Computed values

| Formula | Space group | Functional | Result |
|---|---|---|---|
| RuLaK₂O₆ | Fm-3m | SCAN | formation energy -1.96 eV/atom |
| Cd₃S₂Se | R3m | r²SCAN0 | theoretical smallest direct gap 2.679 eV |